{"compound": "Al2O3", "space_group": "R-3c", "system": "corundum lattice, loaded perpendicular to (0001) at constant lateral cell dimensions", "method": "r²SCAN", "remark": "not checked against measurements; in r2SCAN an instability sets in before the peak", "ideal strength with lateral strains fixed at zero (first peak in true stress) [GPa]": 63.4, "ε_eng at peak tensile stress [%]": 18, "ideal strength normalized by the longitudinal modulus": 0.125}
{"compound": "SiC", "space_group": "P6_3mc", "system": "4H polytype, uniaxial strain perpendicular to (11-20), fixed lateral lattice parameters", "method": "HSE06 on r2SCAN geometries", "remark": "not checked against measurements", "ideal uniaxial strength at zero transverse strain (estimated at the strain where the r2SCAN stress peaks) [GPa]": 62.1}
{"compound": "HfO2", "space_group": "P2_1/c", "system": "baddeleyite, a < b < c, β = 100°, uniaxial strain perpendicular to (010), transverse lattice vectors fixed", "method": "r²SCAN", "remark": "not checked against measurements", "ideal strength with lateral strains fixed at zero (first peak in true stress) [GPa]": 25.1, "ε_eng at peak tensile stress [%]": 8.5, "ideal strength normalized by the longitudinal modulus": 0.056}
{"compound": "C", "space_group": "Fd-3m", "system": "uniaxial strain εzz, z ⊥ (110), εxx = εyy = εxy = 0", "method": "PBEsol", "remark": "not checked against measurements; in r2SCAN an instability sets in before the peak", "ideal strength with lateral strains fixed at zero (first peak in true stress) [GPa]": 119.1, "ε_eng at peak tensile stress [%]": 24}
{"compound": "GaAs", "space_group": "F-43m", "system": "uniaxial strain εzz, z ⊥ (100), εxx = εyy = εxy = 0", "method": "HSE06 on r2SCAN geometries", "remark": "not checked against measurements; a rough estimate, from a coarse k-mesh", "ideal uniaxial strength at zero transverse strain (estimated at the strain where the r2SCAN stress peaks) [GPa]": 21.2}
{"compound": "Ru", "space_group": "P63/mmc", "system": "in uniaxial strain normal to (0001), lateral lattice held", "method": "PBEsol", "remark": "not checked against measurements; in r2SCAN an instability sets in before the peak", "ideal strength with lateral strains fixed at zero (first peak in true stress) [GPa]": 59.2, "ε_eng at peak tensile stress [%]": 18}
{"compound": "Rh", "space_group": "Fm-3m", "system": "uniaxial strain εzz, z ⊥ (100), εxx = εyy = εxy = 0", "method": "RPBE", "remark": "not checked against measurements; in r2SCAN an instability sets in before the peak", "ideal strength with lateral strains fixed at zero (first peak in true stress) [GPa]": 36.1, "ε_eng at peak tensile stress [%]": 24}
{"compound": "WSi2", "space_group": "I4/mmm", "system": "C11b structure, in uniaxial strain normal to (110), lateral lattice held", "method": "PBEsol", "remark": "not checked against measurements; in r2SCAN an instability sets in before the peak", "ideal strength with lateral strains fixed at zero (first peak in true stress) [GPa]": 43.4, "ε_eng at peak tensile stress [%]": 24}